DFT results

DFT-PBEsol predicts that MgLa3Al2 (P4/mmm) has a DOS within ~0.4 eV of EF of 0.754 states/eV per atom.

r2SCAN+SOC gives In substituting for Mo in Mo2GaC MAX phase (P63/mmc) (1 in 16) a DOS within ~0.4 eV of EF of 0.546 states/eV per atom.

r2SCAN+rVV10+SOC gives a neutral missing strontium atom (9-fold site) in AuSr6N (C2/m) (32-atom host supercell) a DOS within ~0.4 eV of EF of 0.735 states/eV per atom.

mBEEF gives PtZr6Ge2 (P31m) a DOS within ~0.4 eV of EF of 0.974 states/eV per atom.